Computed values

According to r2SCAN meta-GGA, FePt₂ (space group Cmcm) has a D(E_F) with spin-orbit interaction of 0.66 per eV per atom and a cohesion energy calculated with SO coupling of 5.24 eV per atom.